Simulation summary

BaSrSnO$_{4}$ (#63)
functional: optB88-vdW
calculated width of the largest electronic gap close to E$_{F}$: 2.854 eV
calculated energy gap between occupied and unoccupied states: 2.854 eV

Sc3GeS2, (001) film, about 11 Å thick ({110} on the underlying cubic axes), with Y for the outermost Sc
functional: PBEsol
average nearest-neighbor distance: 2.615 Å
geometric thickness (center to center of the outermost atoms): 9.513 Å
nearest-neighbour separation between a substitutional atom and the host film: 2.630 Å

InSn2Br5 (Fmmm), Pb substituting for In, 1 in 4
functional: PBEsol
substitution energy: 0.93 eV

Rb$_{2}$CaSn$_{2}$Se$_{4}$ (#12), (010) face, 6.2 Å film
functional: HSE12
remark: doubtful: the cell's symmetry or starting geometry may have kept it from a lower structure
calculated E$_{gap}$: 2.56 eV

In$_{2}$Ga$_{13}$Al$_{9}$N$_{15}$P$_{9}$ (#157), far pair
functional: r²SCAN
a-axis length: 5.936 Å
cell length c: 22.77 Å
shortest In–In distance: 4.867 Å

Ba$_{3}$Ti$_{2}$MnO$_{9}$ (#164), neutral vacant titanium site, 30-atom cell, from the pure elements
functional: r²SCAN
formation energy E$_{f}$: 13.84 eV

Rb$_{2}$CaCl$_{2}$I$_{2}$ (#139), (100) face, 10.6 Å film
functional: HSE06
calculated E$_{gap}$: 4.76 eV

La$_{6}$C$_{2}$N (#12), (010) face, 7.3 Å film
functional: HSE06
calculated E$_{gap}$: 0.00 eV

Mg$_{3}$La (#194), (0001) face, 7.9 Å film
functional: HSE06
E$_{vac}$ − E$_{F}$: 3.26 eV

Sr4AuN2I (R-3m)
functional: HSE06
calculated width of the largest electronic gap close to E$_{F}$: 1.371 eV
calculated energy gap between occupied and unoccupied states: 1.371 eV

Rb$_{2}$ZrBr$_{5}$Cl (#107)
functional: B3PW91
calculated E$_{gap}$: 4.30 eV

Mg$_{2}$Pd$_{3}$As$_{2}$ (#12), neutral arsenic-on-magnesium antisite, 28-atom cell
functional: MVS
average DOS within approximately ±0.4 eV of the Fermi level: 0.366 states/eV per atom

Pt, tin at a substitutional site, 1 in 27
functional: r²SCAN
average DOS within approximately ±0.4 eV of the Fermi level: 1.283 states/eV per atom

Ag$_{2}$Al$_{2}$S$_{3}$Te (#5), chlorine on the sulfur site (site 1 of 2), 1 in 12
functional: r²SCAN
substitution energy: 1.72 eV

NbOBr$_{2}$ (#5), 2D sheet, 1 layer
functional: HISS
VBM depth below vacuum: 6.75 eV

La$_{4}$LuScO$_{9}$ (#8), nitrogen on the oxygen site (site 1 of 9), 1 in 18
functional: r²SCAN
cell spin magnetic moment: 1 Bohr magnetons
maximum atom-resolved spin moment: 0.774 Bohr magnetons

La$_{6}$PAs$_{5}$ (#12), (010) face, 12.9 Å film
functional: PBEsol
calculated E$_{gap}$: 0.00 eV

Th$_{2}$Pd$_{2}$In (#127), (100) face, 7.8 Å film
functional: HSE06
average DOS within approximately ±0.2 eV of the Fermi level: 0.559 states/eV per atom

In$_{3}$GaSb$_{4}$ (#25), neutral antimony self-interstitial, 32-atom cell, from the pure elements
functional: vdW-DF-cx
remark: doubtful: it includes the strain energy of another functional's geometry
formation energy E$_{f}$: 2.67 eV

VSnS$_{4}$ (#74), (110) face, 4.9 Å film
functional: HSE06
remark: doubtful
electron affinity (EA): 5.43 eV

Ag2TlAlS4 (I-4)
functional: r²SCAN
a-axis length: 5.831 Å
cell length c: 10.98 Å

ZrCo$_{2}$BSi (#107), carbon on the boron site, 1 in 5
functional: PET-OMAD-S (machine-learned potential)
substitution energy: 1.16 eV

YIn$_{7}$ (#225), neutral oxygen in an interstitial position, 32-atom cell, Y-rich
functional: PBEsol
formation energy E$_{f}$: -2.44 eV

In$_{4}$NP$_{3}$ (#156), neutral vacant phosphorus site (site 1 of 3), 32-atom cell
functional: r²SCAN
mean radial displacement of the defect's first coordination shell (positive outward): -0.150 Å
max. displacement of host atoms: 0.383 Å

Ga$_{2}$Al$_{3}$As$_{3}$Sb$_{2}$ (#44)
functional: PET-OMAD-S (machine-learned potential)
Voigt–Reuss–Hill shear modulus: 31.64 GPa
Young's modulus (Voigt–Reuss–Hill average): 80.38 GPa
Poisson's ratio ν$_{H}$ in the Hill approximation: 0.270
H$_{V}$ (empirical estimate): 4.778 GPa
longitudinal wave speed c$_{L}$ in a polycrystal: 4.703 km/s
isotropic aggregate V$_{S}$: 2.639 km/s

Mg$_{2}$CdZnSe$_{4}$ (#121), (100) face, 14.8 Å film
functional: HISS
VBM depth below vacuum: 6.97 eV

SnGe$_{3}$ (#10)
functional: PBEsol
average DOS within approximately ±0.2 eV of the Fermi level: 0.071 states/eV per atom

CaCu2Zn9 (P6/mmm)
functional: HSE12s
average DOS within approximately ±0.4 eV of the Fermi level: 0.225 states/eV per atom

Ba2ScTiO6 (Fm-3m)
functional: r²SCAN
K$_{0}$: 151 GPa

Ca$_{5}$Cu$_{2}$In (#69), neutral indium-on-calcium antisite (14-fold site), 32-atom cell
functional: LDA
average DOS within approximately ±0.4 eV of the Fermi level: 0.709 states/eV per atom

Mg$_{6}$ZnAl (#12), gallium on the zinc site, 1 in 4
functional: HSE06
average DOS within approximately ±0.4 eV of the Fermi level: 0.316 states/eV per atom

ScZnIn$_{2}$ (#63), neutral hydrogen in an interstitial position, 32-atom cell
functional: r²SCAN+SOC
average DOS within approximately ±0.4 eV of the Fermi level: 0.390 states/eV per atom